DFT results

r²SCAN run on Ag4 La3 Pd2 (C2/m) finished: C_abs/V of a small sphere in water (400–700 nm) = 23 μm²/μm³, C_abs/V of a small sphere in water (700–1350 nm) = 6.3 μm²/μm³
r²SCAN run on Cu3 F12 Rb2 Sr1 (C2/m) finished: Drude plasma energy ħΩ_p = 1.16 eV, root-mean-square Fermi velocity = 1.85 ×10⁵ m/s, resistivity–mean free path product (ρλ) = 82.0 ×10⁻¹⁶ Ω m², lowest Drude plasma frequency = 0.03 eV, largest principal plasma frequency = 1.84 eV, resistivity–mean free path product along the best axis = 38.7 ×10⁻¹⁶ Ω m²
r²SCAN+rVV10 run on Ba2 Ga1 Mg1 (R3m) finished: Ba 5p orbital occupancy per atom = 6.0, Ba 5p-band center vs. EF (occupied states) = -14.35 eV, Ga 4s orbital occupancy per atom = 1.7, Ga 4s-band center vs. EF (occupied states) = -5.76 eV, Ga 4p orbital occupancy per atom = 3.7, Ga 4p-band center vs. EF (occupied states) = -1.15 eV
r²SCAN run on WGeAs (C2/m) finished: CIE 1976 lightness = 74, CIELAB a* = -2, b* value = -1, CIELAB chroma = 2
r²SCAN run on Ba2Ga3Ge5 (P-4m2) finished: absorptive part of the interband relative permittivity at 0.5 eV = 42, absorptive part of the interband relative permittivity at 0.75 eV = 33, absorptive part of the interband relative permittivity at 1 eV = 27, absorptive part of the interband relative permittivity at 1.25 eV = 24, absorptive part of the interband relative permittivity at 1.5 eV = 20, absorptive part of the interband relative permittivity at 2 eV = 23
r²SCAN+rVV10 run on As2 Ba1 Pd2 Sr1 (P3̄m1) finished: E_f = -1.07 eV atom⁻¹
r²SCAN run on gallium(II) sulfide (Pnnm) finished: electron DOS effective mass = 1.9 m0, effective density of states in the conduction band at room temperature = 6.4e+19 cm^-3, spacing of the two lowest CBs = 0.00 eV, effective hole mass = 0.74 m0, DOS effective mass m*_DOS (holes) = 1.3 m0, effective density of states in the valence band at room temperature = 3.7e+19 cm^-3
r²SCAN run on sodium selenate (Fddd) finished: zz component of the Na electric-field-gradient tensor in its principal axis system = -1.32 ×10²¹ V/m², quadrupole asymmetry parameter for sodium = 0.57, absolute value of eQV_zz/h at the sodium nucleus = 3.32 MHz, highest zero-field quadrupole resonance frequency of the Na nuclei = 1.75 MHz, zz component of the Se electric-field-gradient tensor in its principal axis system = 1.01 ×10²¹ V/m², quadrupole asymmetry parameter for selenium = 0.40